First-principles data

Crystal & Space group & Theory & Remark & Heat of formation [eV per atom] \\
\hline
VZr₃Hf₂N₆ & P-62m & SevenNet-l3i5 (machine-learned potential) & - & -1.52 \\
Sn₄S₆TeSe & Pm & HSE06+D3(BJ) & - & -0.51 \\
CoNi3S4 & P-43m & DFT-r2SCAN & - & -0.44 \\
Ni3Se4O2 & R3 & r2SCAN+rVV10 & - & -0.28 \\
InScCO & R-3m & DFT-PBEsol & - & -1.11 \\
CdMg4Se4Te & Imm2 & DFT-r2SCAN & - & -1.25 \\
Ni₃PtSi₂ & P4mm & DFT-r2SCAN & - & -0.56 \\
CsScSTe & R3m & DFT-r2SCAN & - & -1.70 \\
Ga₄AsP₂Sb & I-4 & AM05 & - & -0.30 \\
Ag₂HgSiS₄ & I-42m & DFT-r2SCAN & - & -0.42 \\
HgZnCuBTe₄ & I-4 & DFT (LDA) & - & 0.03 \\
ZnCN₂ & R-3m & DFT (LDA) & doubtful: it includes the strain energy of another functional's geometry & -0.15 \\